Compound & System & Functional & Remark & Axial hyperfine parameter b of ⁹¹Zr (defined by A∥ = a + 2b) [MHz] \\
\hline
monoclinic zirconium oxide & pair made of niobium substituting for zirconium and gallium substituting for zirconium, charge +1, spin 1/2, about C1 symmetry, nucleus: Zr with 7 O at 2.04 to 2.31 Å, 2.31 Å from the atom with the most spin & DD-PBE0 on HSE06 geometries & a lower, rearranged state exists; the isotropic part lacks core polarization & 0.56 \\